DFT results

compound; symmetry; functional; remark; result
InScY4Sb6; Cm; HSE06; -; calculated bandgap energy 0.00 eV
K2HgTe2; I4/mmm; PBEsol; -; CBM effective mass 0.33 mₑ
HfLu₂Au; No. 123; PBEsol; -; lowest ω_opt(Γ) (< 0 if imaginary) 74.36 1/cm
V₃CN₂; No. 71; HSE06; doubtful: it includes the strain energy of another functional's geometry; ΔEf -0.87 eV atom⁻¹
Zr₂PdIn; No. 123; LDA; -; volume per atom 18.8 Å^3/atom
In2Ga5N7; I-4m2; PBEsol; -; "c13 137.3 GPa; c33 241.1 GPa; c44 117.5 GPa; νH 0.286; estimated Vickers hardness (empirical correlation) 12.82 GPa; polycrystalline P-wave velocity 6.636 km s⁻¹"
LuLiSSe; No. 166; r2SCAN; -; CBM effective mass 0.77 mₑ
Ti₆Ga₂O; No. 225; r2SCAN; -; incompressibility 146 GPa